Calculated properties

formula; symmetry; case; theory; remark; substitutional energy [eV]
M-type TaGdO4; -; Al_Ta center, 1 out of 4; DFT-PBEsol; -; 5.47
Nb4TaZrN6; #156; Sb_Nb center (site 4 of 4), 1 out of 16; WC; doubtful: it includes the strain energy of another functional's geometry; 6.50
YbH2O2Cl; #11; F_Cl center, 1 out of 4; DFT-r2SCAN; doubtful; -1.71
NaFeSO4F; P-1; N substituting for O (site 4 of 4), 1 in 16; DFT-HSE06; doubtful: it includes the strain energy of another functional's geometry; 3.99
Rh2CuSe4; #141; Pt_Rh center, 1 out of 8; PET-OMAD-S (machine-learned potential); -; 0.02
CuCo2Si2; #127; Rh_Co center, 1 out of 12; r2SCAN+rVV10; -; -0.40
cubic SnNb3; -; Ag_Sn center, 1 out of 8; DFT-r2SCAN; -; 2.03
Hf3Si; #223; Zr_Hf center, 1 out of 24; rev-vdW-DF2; doubtful: it includes the strain energy of another functional's geometry; -0.17
Pd9Hf2La; #123; Au_Pd center (site 1 of 4), 1 out of 18; DFT-PBEsol; -; 0.68
WTa3S7Se; #8; Br_S center (site 2 of 7), 1 out of 21; r2SCAN+D3(BJ); -; -0.14
Zr2N2Se; #194; Ge_N center, 1 out of 16; MS-PBEl; doubtful: it includes the strain energy of another functional's geometry; 6.03
kyanite (Al2SiO5); -; Mg_Al center (site 2 of 4), 1 out of 8; MACE-MPA-0 (machine-learned potential); -; 2.51
Rb2MgZn2Se4; C2/m; Ca substituting for Mg, 1 in 4; r2SCAN+rVV10; doubtful: it includes the strain energy of another functional's geometry; -1.64
Ca3PdGa3Ge2; P31m; Si substituting for Ge, 1 in 6; SOGGA; -; 0.29
Bi3SbTe6; P21/m; Si substituting for Bi (site 2 of 3), 1 in 12; DFT-HSE06; doubtful: it includes the strain energy of another functional's geometry; 1.49
CaV2O4; Cmcm; Cd substituting for V, 1 in 12; r2SCAN+rVV10; -; 2.94
Mn5Si3-type Y5Si3; -; W_Si center, 1 out of 12; DFT-HSE06; -; 4.45
HfTa2Ge2; P4/mbm; Ga substituting for Ge, 1 in 12; DFT-r2SCAN; -; -0.15
wurtzite InAs; P63mc; Bi substituting for In, 1 in 18; MACE-MPA-0+D3(BJ) (machine-learned potential); -; 1.27
Ga3Ba2Si; #69; In_Si center, 1 out of 4; DFT-r2SCAN; -; 0.25
BiSn3Ag4Ba2; #115; Sb_Sn center (4-fold site), 1 out of 12; mBEEF; doubtful: it includes the strain energy of another functional's geometry; -0.13
β-TiBa2O4; -; Bi_Ba center (8-fold site), 1 out of 8; DFT-PBEsol; -; 5.60
Ta3W4Mo; P4/mmm; Bi substituting for Ta (site 2 of 2), 1 in 12; r2SCAN+SOC; doubtful: it includes the strain energy of another functional's geometry; 3.76
alpha-MoB2; P6/mmm; K substituting for Mo, 1 in 8; DFT-PBEsol; -; 3.98
corundum-type In2O3; R-3c; Re substituting for In, 1 in 16; PET-OMat-S (machine-learned potential); -; 2.25
ZrS3; P21/m; Li substituting for S (site 1 of 3), 1 in 24; DFT (LDA); doubtful: it includes the strain energy of another functional's geometry; -0.68
GeBi2Te4; #166; Si_Bi center, 1 out of 8; optB86b-vdW; doubtful: it includes the strain energy of another functional's geometry; 1.10
VNbO5; #12; Sn_Nb center, 1 out of 6; r2SCAN+D3(BJ); -; 5.92
SnB2TiO6; #148; vanadium on the Ti site, 1 out of 4; DFT-r2SCAN; doubtful: the run may have ended in a false, metastable or unconverged electronic or spin state; 2.57
L12 TiAl3; Pm-3m; Si substituting for Al, 1 in 48; r2SCAN+SOC; doubtful: it includes the strain energy of another functional's geometry; 0.50
AlAu2Sc; #225; Cd_Al center, 1 out of 8; PET-OMAD-S (machine-learned potential); -; 0.28
MnAu2; Pnma; Zn substituting for Mn, 1 in 8; DFT-r2SCAN; doubtful: it includes the strain energy of another functional's geometry; 0.18